Calculated properties

DFT (r2SCAN) gives NaMoO3 [No. 62] a transport spin polarisation Pt (negative for minority spin) of 0.0 %.